Al3Fe8 (space group R-3m, No. 166), (01-18) face / DFT (r2SCAN) / surface energy: 2.27 J/m²
Li4Cr2Ti3V3O16 (space group Cm) / r²SCAN+U / bulk modulus: 157 GPa
AlCo2 (space group P-3m1, No. 164) / DFT (r2SCAN) / largest atomic moment: 2.23 μB / magnetisation: 0.97 T / size of the spin polarisation at Fermi level: 22 % / lead of parallel spins over the best other order: 59 meV per magnetic atom
GdY2Ni9 (space group R-3m) / DFT (r2SCAN) / volume: 14.2 Å³ per atom